Computed values

Q: What does transition-state theory with Eckart tunneling on ωB97M-V//ωB97X-D3(BJ) give for MoF₆ + Al(C₂H₅)₃ → Mo(C₂H₅)F₅ + Al(C₂H₅)₂F (gas-phase ligand exchange) (remark: not checked against measurements)?
A: The log10 of the reaction efficiency k/k_coll at 100 °C in the high-pressure limit is -7.1, the log10 of the reaction efficiency k/k_coll at 200 °C in the high-pressure limit is -6.8, the log10 of the reaction efficiency k/k_coll at 300 °C in the high-pressure limit is -6.6 and the log10 of the reaction efficiency k/k_coll at 400 °C in the high-pressure limit is -6.4.

Task: estimate the transition-state theory on rev-vdW-DF2//r²SCAN+rVV10 result for the reaction [C2H3O2]* + WCl5 → Cl* + [C2H3O2]WCl4* at a full inhibitor layer of acetic acid (bound by AcOH → C2H3O2* + ½ H2; 7.4 per nm²) on bare W(110) (1.48 nm² cell, gas at 10 Pa) (remark: not checked against measurements; from a constrained structure, not a true saddle; with estimated vibrations).
Answer: log10 of the reactive sticking coefficient at 400 °C -29.5

Q: What does transition-state theory on optB88-vdW//r²SCAN+rVV10 give for the reaction Ru(EtCp)2 → C14H17Ru* + H* (by C-H scission, on the surface's metal atoms; Ru(EtCp)2 = bis(ethylcyclopentadienyl)ruthenium) at a full inhibitor layer of 1,3-dimethylimidazol-2-ylidene (bound by IMe → C5H7N2* + ½ H2; 3.4 per nm²) on clean TiN(100) surface (1.78 nm² supercell, gas pressure 10 Pa) (remark: not checked against measurements; with estimated vibrations)?
A: The log10 of the reactive sticking coefficient at 250 °C is -15.1.

Q: What does transition-state theory with Eckart tunneling on ωB97M-V//ωB97X-D3(BJ) give for the gas-phase abstraction Ga(CH3)3 + OH → Ga(CH2)(CH3)2 + H2O (remark: in ωB97M-V at 300 °C it's limited by collisions, so only an upper bound; overstated, as the saddle lies below the reactants)?
A: The log10 of the reaction efficiency k/k_coll at 100 °C in the high-pressure limit is 0.0, the log10 of the reaction efficiency k/k_coll at 200 °C in the high-pressure limit is 0.0, the log10 of the reaction efficiency k/k_coll at 300 °C in the high-pressure limit is -0.1 and the log10 of the reaction efficiency k/k_coll at 400 °C in the high-pressure limit is -0.3.

Task: estimate the transition-state theory on r²SCAN+rVV10 result for the reaction HfCp(NMe2)3 → C11H22HfN3* + H* (by C-H scission; HfCp(NMe2)3 = (cyclopentadienyl)tris(dimethylamido)hafnium) at a full inhibitor layer of CF3COOH (bound by CF3COOH → C2O2F3* + ½ H2; 6.3 per nm²) on clean (0001) surface of ruthenium (1.57 nm² supercell, gas pressure 10 Pa) (remark: not checked against measurements; from a constrained structure, not a true saddle; the inhibitors move aside, over an unknown barrier; with estimated vibrations).
Answer: log10 of the reactive sticking coefficient at 250 °C -48.1

Task: estimate the transition-state theory with Eckart tunneling on ωB97M-V//ωB97X-D3(BJ) result for the gas-phase oxidative addition of NH₃ to Pt(CH₂CHCH₂)₂ to form PtH(CH₂CHCH₂)₂(NH₂) (remark: this method missed its lab check on rates; may be far slower at low pressure).
Answer: log10 of the reaction efficiency k/k_coll at 100 °C in the high-pressure limit -29.0, log10 of the reaction efficiency k/k_coll at 200 °C in the high-pressure limit -23.6, log10 of the reaction efficiency k/k_coll at 300 °C in the high-pressure limit -20.1 and log10 of the reaction efficiency k/k_coll at 400 °C in the high-pressure limit -17.6

Task: estimate the transition-state theory with Eckart tunneling on ωB97M-V//ωB97X-D3(BJ) result for Al(CH₃)₂Cl + SiH₂Cl₂ → AlH(CH₃)Cl + SiHCl₂CH₃ (gas-phase ligand exchange) (remark: not checked against measurements).
Answer: log10 of the reaction efficiency k/k_coll at 100 °C in the high-pressure limit -18.2, log10 of the reaction efficiency k/k_coll at 200 °C in the high-pressure limit -15.7, log10 of the reaction efficiency k/k_coll at 300 °C in the high-pressure limit -14.1 and log10 of the reaction efficiency k/k_coll at 400 °C in the high-pressure limit -12.9

Task: estimate the transition-state theory with Eckart tunneling on ωB97M-V//ωB97X-D3(BJ) (ωB97X-V for some structures) result for the gas-phase oxidative addition W(CO)5 + SiH2Cl2 → W(SiH2Cl)Cl(CO)5 (remark: this method missed its lab check on rates; overstated, as the saddle lies below the reactants; may be far slower at low pressure).
Answer: log10 of the reaction efficiency k/k_coll at 100 °C in the high-pressure limit -4.9, log10 of the reaction efficiency k/k_coll at 200 °C in the high-pressure limit -5.1, log10 of the reaction efficiency k/k_coll at 300 °C in the high-pressure limit -5.1 and log10 of the reaction efficiency k/k_coll at 400 °C in the high-pressure limit -5.2